DFT results

## cobalt metal [P6<sub>3</sub>/mmc], suspended (10-10)-oriented film, 1.7 nm in thickness,, 16 atomic planes, both surfaces ending in Co 0.71 Å above the adjacent plane as cut
DFT-PBEsol results
remark: not checked against measurements
energy ΔE above the bulk crystalline phase (T = 0 K): 0.204 eV/atom
energy relative to bulk, normalised to the nominal surface area (T = 0 K): 2.69 J m-2

## hydroxylated monoclinic HfO<sub>2</sub>(-111) with terminal and bridging OH densities of 2.3 and 2.3 nm⁻² respectively, band of the Si-N stretch of N bonded to two C, Hf and Si (mixed with the symmetric Si-C stretch of CH3 bonded to Si; one mode per cell) at the reacting site after the step O-H* + SiMe2(NMe2)2 → O-SiMe2(NMe2)* + HNMe2, cell area 1.3 nm²
r²SCAN+rVV10 results
remark: the product may have lower forms
mean bond distance of the stretching bonds: 1.818 angstrom
k<sub>∥</sub> (Cartesian, interatomic, along the bond): 11.8 eV/Å²
proportion of the band due to the named motion: 30 %